Computed values

## FeGe$_2$Mg$_2$ (C2/m, #12)
r²SCAN results
states at the Fermi level: 0.31 per eV per atom

## SRO (SrRuO$_3$) (C2/c, #15)
r²SCAN results
states at the Fermi level: 0.33 per eV per atom

## As$_4$O$_3$Sr$_{10}$ (I4/mmm, #139)
r2SCAN+rVV10 results
states at the Fermi level: 0.36 per eV per atom

## Ag2ZnGa6 (C2/m)
r²SCAN results
states at the Fermi level: 0.24 per eV per atom

## Cu$_2$NbSi$_4$Ti (P4mm, #99)
r²SCAN results
states at the Fermi level: 0.18 per eV per atom

## CaInSn$_2$ (P4/mmm, #123)
r²SCAN results
states at the Fermi level: 0.43 per eV per atom

## Sc6ZrIn5 (Immm)
r²SCAN results
states at the Fermi level: 0.76 per eV per atom

## MgRh$_5$Sc$_2$Si$_2$ (P4/mbm, #127)
r²SCAN results
states at the Fermi level: 0.26 per eV per atom

## pyrochlore Cd$_2$O$_7$Re$_2$
r²SCAN results
states at the Fermi level: 0.23 per eV per atom

## Sc3Ti2Zn3 (Immm)
r²SCAN results
states at the Fermi level: 0.83 per eV per atom

## Al$_{12}$GeMg$_{16}$ (R3m, #160)
r²SCAN results
states at the Fermi level: 0.34 per eV per atom

## SrCaCu2 (R3m)
r2SCAN+rVV10 results
states at the Fermi level: 0.52 per eV per atom